* freestanding (001)-oriented tetragonal HfO2 (P42/nmc) thin film with a thickness of 4 cation layers, pristine surface, indexed using lattice parameters 3.6, 3.6 and 5.2 Å: one-shot HSE06 on r2SCAN+rVV10 orbitals and geometries (remark: not checked against measurements; it may have no barrier to the lower form; only metastable; the k-mesh can miss a band edge) ionization energy averaged over both surfaces 8.46 eV, average electron affinity (EA) of the top and bottom surfaces 2.96 eV, calculated energy gap (counting any surface states) 5.51 eV
* M-phase (P21/c) ZrO2 (010) film with 6 layers of metal ions and vacuum on both sides, with 1 adsorbed HCl per face in a 27 Å² surface unit cell: one-shot HSE06 on r2SCAN+rVV10 orbitals and geometries (remark: not checked against measurements; sensitive to the arrangement of H; the k-mesh can miss a band edge) ionization energy averaged over both surfaces 8.72 eV, average electron affinity (EA) of the top and bottom surfaces 3.64 eV, calculated energy gap (counting any surface states) 5.08 eV